sodium antimonide (NaSb) (space group P6_3/mmc), atoms initially in the NiAs-type arrangement / HSE06 / theoretical energy band gap: 0.0 eV; vs experiment: NaSb (P21/c): band gap = 0.82 eV
scandium indium gallium oxide (ScIn2GaO6) (space group R3), (0001) biaxial strain, ε∥ = +2%, ε⊥ = 0 / WC / theoretical energy band gap: 1.8 eV
PtGe2 (space group P6/mmm) / rSCAN / theoretical energy band gap: 0.0 eV; vs experiment: PtGe2 (Pnnm): band gap = 0 eV (metallic, no gap)
barium calcium oxide (BaCaO2) (space group R-3m) / PBE+D3(BJ) / theoretical energy band gap: 0.0 eV
barium strontium hafnium oxide (Ba2SrHf3O9) (space group Pmm2) / HSEsol / theoretical energy band gap: 5.1 eV
gallium aluminum antimonide (GaAlSb2) (space group R3m), ε_biax = -2% in the (0001) plane / HSE06@PBE / theoretical energy band gap: 1.1 eV
MoS4Te4W3 (space group Pm) / LDA / theoretical energy band gap: 0.0 eV
Ge2HfO8Ti (space group I-42m), at the lattice parameters of HfTiZr2O8 / mBJ / theoretical energy band gap: 1.9 eV
wurtzite aluminium antimonide / PBE+D4 / theoretical energy band gap: 1.0 eV; vs experiment: AlSb (F-43m): band gap = 1.63 eV (300 K)
LiC (space group Immm), -1.5% biaxial strain in the (100) plane / GLLB-SC / theoretical energy band gap: 5.8 eV
niobium cobalt germanide (Nb4Co7Ge6) (space group Im-3m), at the lattice parameters of Zr4Co7Ge6 / GGA-PBEsol / theoretical energy band gap: 0.0 eV
Pb2FeBiO6 (space group Fm-3m), at 4 GPa / GGA-PBE / theoretical energy band gap: 0.0 eV